r²SCAN gives SrPdCuSi2 [I-4m2] a luminous transmittance T_lum for a 10 nm thin film of 48 %, a width of the energy range where the principal components of Re ε differ in sign of 0.00 eV and a mean imaginary part of the interband dielectric function from 800 to 2500 nm of 19.